Calculated properties

Ti3Cu3O in Fd-3m; r2SCAN; Ti-site V_zz -1.44 ×10²¹ V/m²; η_Q(Ti) 0.49; magnitude of e²qQ/h at the Ti site 8.62 MHz; highest nuclear quadrupole resonance frequency of titanium 1.80 MHz; O-site V_zz -0.62 ×10²¹ V/m²; η_Q(O) 0.00
VCoPdPt in I-4m2; r2SCAN; local magnetic moment on V -1.50 μ_B; local magnetic moment on Co 1.89 μ_B; local magnetic moment on Pd 0.11 μ_B; local magnetic moment on Pt 0.08 μ_B
Zr2Ag4Zn3 in Fmmm; r2SCAN; worst-axis ρ_0λ 20.9 ×10⁻¹⁶ Ω m²
CeScSi-type GdTiGe; r2SCAN; N(E_F) 0.32 per eV per atom
La8P3OTe4 in R-3m; r2SCAN+rVV10; worst-axis ρ_0λ 72.2 ×10⁻¹⁶ Ω m²
Sc3Mn2IrGe3 in Amm2; r2SCAN; magnetic moment 0.00 μB/atom
IrPt5Zn6 in P2/m; r2SCAN; L* (CIELAB colour) 80; colour parameter a* 0.00; b* value 5; C* value in CIELAB color space 5
MgNiIn in P21/m; r2SCAN; nickel 3d density of states at the Fermi energy per eV per nickel atom 0.44; indium 5s density of states at the Fermi energy per eV per indium atom 0.051; indium 5p density of states at the Fermi energy per eV per indium atom 0.47
Ag3SbTe4 in Pmn21; r2SCAN+rVV10; average volume per atom 32.4 Å³ per atom
Sr3Pt7Ag2 in R-3m; r2SCAN; N(E_F) 0.50 per eV per atom
MgNb2Pt9 in P4/mmm; r2SCAN; worst-axis ρ_0λ 58.6 ×10⁻¹⁶ Ω m²
Sr4N2Se in Cmcm; r2SCAN; N-site V_zz -1.07 ×10²¹ V/m²; η_Q(N) 0.28; magnitude of e²qQ/h at the N site 0.531 MHz; highest nuclear quadrupole resonance frequency of nitrogen 0.435 MHz; Se-site V_zz -6.79 ×10²¹ V/m²; η_Q(Se) 0.32